Computed values

Pt at an Ni site in a-Ni$_{55}$W$_{45}$, site average; r2SCAN (remark: not checked against measurements; a learned potential made the glass); formation energy of the substitutional atom, bulk Pt and Ni references: -0.20 eV
substitutional Ta on one Si site 0.4 Å below the Si-terminated ZrSi$_2$(021) surface, c shortest, b longest axis, Ta relaxes away from the substitutional position; BEEF-vdW on rescaled rev-vdW-DF2 geometries (remark: the same calculation in rev-vdW-DF2 missed its lab check on pure metals; metastable, as a structure with a displaced host atom lies lower); substitution energy E$_{sub}$ (Ta on the Si site, elemental solid reference states): 2.77 eV; segregation energy ΔE$_{seg}$ referenced to a like site 5.3 Å beneath the surface (negative values favour this site): 0.02 eV